Calculated properties

According to PET-OMAD-S (machine-learned potential), copper germanide (Cu4Ge) [P4/nbm] (remark: doubtful: it relaxed to a cell whose proportions differ from the given one's by over 8%) has an elastic constant C44 of 1.13 GPa and a Poisson's ratio (Hill average) of 0.446. According to PET-OMat-S (machine-learned potential), Mo3Si4C7 [R3m] has an elastic constant C44 of 53.75 GPa and a Poisson's ratio (Hill average) of 0.325. According to PET-OMat-S (machine-learned potential), Mg5Rh4In intermetallic [P4/mmm] has an elastic constant C44 of 51.16 GPa, a Poisson's ratio (Hill average) of 0.280, a longitudinal speed of sound in a polycrystal of 4.681 km/s, a transverse speed of sound in a polycrystal of 2.590 km/s and an elastic Debye temperature of 336.3 K. At the MACE-MPA-0 (machine-learned potential) level, Mg2PtSn intermetallic [P4/mmm] shows an elastic constant C44 of 16.19 GPa, a Poisson's ratio (Hill average) of 0.355, a longitudinal speed of sound in a polycrystal of 3.345 km/s, a transverse speed of sound in a polycrystal of 1.584 km/s and an elastic Debye temperature of 196.9 K. According to DFT-PBEsol, Cd4ZnO5 [R3m] has an elastic constant C44 of 13.23 GPa, a Poisson's ratio (Hill average) of 0.423, a longitudinal speed of sound in a polycrystal of 4.495 km/s, a transverse speed of sound in a polycrystal of 1.639 km/s and an elastic Debye temperature of 223.8 K. At the PET-MAD-S 1.6 (machine-learned potential) level, HfMoSi4 [P4/mmm] shows an elastic constant C44 of 152.5 GPa, a Poisson's ratio (Hill average) of 0.207, a longitudinal speed of sound in a polycrystal of 6.396 km/s, a transverse speed of sound in a polycrystal of 3.888 km/s and an elastic Debye temperature of 524.0 K. At the PET-OMat-S (machine-learned potential) level, FeCo2Ni intermetallic [P4mm] shows an elastic constant C44 of 112.2 GPa, a Poisson's ratio (Hill average) of 0.291, a longitudinal speed of sound in a polycrystal of 5.576 km/s, a transverse speed of sound in a polycrystal of 3.029 km/s and an elastic Debye temperature of 452.0 K. At the DFT-PBEsol level, K2Na2SeTe [P4mm] shows an elastic constant C44 of 10.43 GPa, a Poisson's ratio (Hill average) of 0.267, a longitudinal speed of sound in a polycrystal of 3.439 km/s, a transverse speed of sound in a polycrystal of 1.939 km/s and an elastic Debye temperature of 204.2 K. According to PET-MAD-S 1.6 (machine-learned potential), Ga6SbAs5 [P31m] has an elastic constant C44 of 32.11 GPa, a Poisson's ratio (Hill average) of 0.235, a Vickers hardness (empirical estimate) of 5.913 GPa, a longitudinal speed of sound in a polycrystal of 4.610 km/s, a transverse speed of sound in a polycrystal of 2.712 km/s and an elastic Debye temperature of 311.2 K. According to DFT-PBEsol, strontium lanthanum iron oxide (Sr2LaFeO6) [Fm-3m] (remark: not the ground state; doubtful: two programs disagree under PBEsol) has an elastic constant C44 of -21.48 GPa. At the MACE-MPA-0 (machine-learned potential) level, yttrium molybdenum oxide (Y6MoO12) [R-3] shows an elastic constant C44 of 67.15 GPa and a Poisson's ratio (Hill average) of 0.306. At the MACE-MPA-0 (machine-learned potential) level, Ru3Rh intermetallic [P-6m2] shows an elastic constant C44 of 164.3 GPa and a Poisson's ratio (Hill average) of 0.261. According to MACE-MPA-0 (machine-learned potential), vanadium ruthenium gallium silicide (V2Ru4GaSi) [P4_2/mmc] has an elastic constant C44 of 119.2 GPa, a highest zone-centre vibration of the computed cell of 322.1 cm⁻¹, an energy of mixing from VRu2Ga and VRu2Si in the P42/mmc structure of 0.166 meV/atom, a Poisson's ratio (Hill average) of 0.308, a longitudinal speed of sound in a polycrystal of 6.667 km/s and a transverse speed of sound in a polycrystal of 3.510 km/s. According to DFT-PBEsol, cesium thallium manganese chloride (Cs2TlMnCl6) [Fm-3m] has an elastic constant C44 of 6.67 GPa, a largest spin moment on one atom of 3.726 μB, a Poisson's ratio (Hill average) of 0.329, a longitudinal speed of sound in a polycrystal of 2.971 km/s, a transverse speed of sound in a polycrystal of 1.501 km/s and an elastic Debye temperature of 162.2 K. According to PET-OMAD-S (machine-learned potential), Pd3Se [I-4] has an elastic constant C44 of 9.24 GPa, a Poisson's ratio (Hill average) of 0.460, a longitudinal speed of sound in a polycrystal of 3.963 km/s, a transverse speed of sound in a polycrystal of 1.082 km/s and an elastic Debye temperature of 147.6 K. According to MEAM (force field), Co4Cu3 intermetallic [R-3m] has an elastic constant C44 of 52.36 GPa, a Poisson's ratio (Hill average) of 0.340, a longitudinal speed of sound in a polycrystal of 5.540 km/s, a transverse speed of sound in a polycrystal of 2.728 km/s and an elastic Debye temperature of 404.7 K. At the MACE-MPA-0+D3(BJ) (machine-learned potential) level, magnesium cadmium mercury telluride (MgCd2HgTe4) [P3m1] shows an elastic constant C44 of 9.22 GPa, a Poisson's ratio (Hill average) of 0.368, a longitudinal speed of sound in a polycrystal of 3.033 km/s, a transverse speed of sound in a polycrystal of 1.387 km/s and an elastic Debye temperature of 142.7 K. According to PET-OMAD-S (machine-learned potential), Hf3Ru2Ga [P4/mmm] has an elastic constant C44 of 68.47 GPa, a Poisson's ratio (Hill average) of 0.334, a longitudinal speed of sound in a polycrystal of 4.295 km/s, a transverse speed of sound in a polycrystal of 2.145 km/s and an elastic Debye temperature of 278.8 K. At the PET-OMat-S (machine-learned potential) level, Ni2InSnBi2 intermetallic [P4_2/mcm] shows an elastic constant C44 of 8.77 GPa, a highest zone-centre vibration of the computed cell of 152.4 cm⁻¹, an energy of mixing from Ni2InSn3 and Ni2InBi3 in the P42/mcm structure of 30.46 meV/atom, a Poisson's ratio (Hill average) of 0.387, a longitudinal speed of sound in a polycrystal of 3.180 km/s and a transverse speed of sound in a polycrystal of 1.363 km/s. According to PET-OMat-S (machine-learned potential), ZrScPSe [R3m] has an elastic constant C44 of 66.30 GPa, a Poisson's ratio (Hill average) of 0.267, a longitudinal speed of sound in a polycrystal of 5.764 km/s, a transverse speed of sound in a polycrystal of 3.248 km/s and an elastic Debye temperature of 397.6 K. At the SevenNet-l3i5 (machine-learned potential) level, Ti2Mo2N3 [I4/mmm] shows an elastic constant C44 of 51.88 GPa, a Poisson's ratio (Hill average) of 0.326, a longitudinal speed of sound in a polycrystal of 6.729 km/s, a transverse speed of sound in a polycrystal of 3.421 km/s and an elastic Debye temperature of 514.2 K. According to PET-MAD-S 1.6 (machine-learned potential), tantalum gallium carbide (Ta4GaC3) [P6_3/mmc] has an elastic constant C44 of 141.8 GPa and a Poisson's ratio (Hill average) of 0.284. At the PET-MAD-S 1.6 (machine-learned potential) level, Mg2Au4AgAl [R-3m] shows an elastic constant C44 of 23.11 GPa, a Poisson's ratio (Hill average) of 0.390, a longitudinal speed of sound in a polycrystal of 3.337 km/s, a transverse speed of sound in a polycrystal of 1.417 km/s and an elastic Debye temperature of 185.0 K. According to EAM (force field), TaPd8 intermetallic [I4/mmm] has an elastic constant C44 of 72.96 GPa, a Poisson's ratio (Hill average) of 0.408, a longitudinal speed of sound in a polycrystal of 4.120 km/s, a transverse speed of sound in a polycrystal of 1.620 km/s and an elastic Debye temperature of 221.0 K. According to MACE-MPA-0 (machine-learned potential), Ca3ZrPd4 intermetallic [P4/mmm] has an elastic constant C44 of 28.43 GPa, a Poisson's ratio (Hill average) of 0.312, a longitudinal speed of sound in a polycrystal of 3.998 km/s, a transverse speed of sound in a polycrystal of 2.091 km/s and an elastic Debye temperature of 250.9 K. According to DFT-HSE06, AlGeO3 [P-31m] has an elastic constant C44 of 49.38 GPa, a Poisson's ratio (Hill average) of 0.271, a longitudinal speed of sound in a polycrystal of 7.720 km/s, a transverse speed of sound in a polycrystal of 4.327 km/s and an elastic Debye temperature of 632.7 K. According to PET-MAD-S 1.6 (machine-learned potential), LaRh4In6 intermetallic [I-42m] has an elastic constant C44 of 36.22 GPa, a Poisson's ratio (Hill average) of 0.332, a longitudinal speed of sound in a polycrystal of 4.258 km/s, a transverse speed of sound in a polycrystal of 2.138 km/s and an elastic Debye temperature of 256.2 K. According to SevenNet-0 (machine-learned potential), CoCu5Al intermetallic [I4mm] has an elastic constant C44 of 61.79 GPa, a Poisson's ratio (Hill average) of 0.370, a longitudinal speed of sound in a polycrystal of 5.173 km/s, a transverse speed of sound in a polycrystal of 2.349 km/s and an elastic Debye temperature of 344.3 K. According to DFT-HSE06, lanthanum manganese indium sulfide (La3MnInS7) [P6_3] (remark: not the ground state) has an elastic constant C44 of 31.23 GPa, a largest spin moment on one atom of 4.508 μB, a Poisson's ratio (Hill average) of 0.268, a longitudinal speed of sound in a polycrystal of 4.397 km/s, a transverse speed of sound in a polycrystal of 2.475 km/s and an elastic Debye temperature of 284.5 K. At the MACE-MPA-0 (machine-learned potential) level, ordered AlAs0.5Sb0.5 [I-42d] shows an elastic constant C44 of 39.64 GPa, a Poisson's ratio (Hill average) of 0.295 and a Vickers hardness (empirical estimate) of 4.404 GPa. At the PET-MAD-S 1.6 (machine-learned potential) level, scandium indium nitride (Sc2InN) [P6_3/mmc] shows an elastic constant C44 of 69.84 GPa, a Poisson's ratio (Hill average) of 0.169, a longitudinal speed of sound in a polycrystal of 5.954 km/s, a transverse speed of sound in a polycrystal of 3.758 km/s and an elastic Debye temperature of 479.1 K. At the PET-MAD-S 1.6 (machine-learned potential) level, Ca2Cu3Ge [P63/mmc] shows an elastic constant C44 of 34.14 GPa, a Poisson's ratio (Hill average) of 0.268, a longitudinal speed of sound in a polycrystal of 4.694 km/s, a transverse speed of sound in a polycrystal of 2.641 km/s and an elastic Debye temperature of 337.4 K.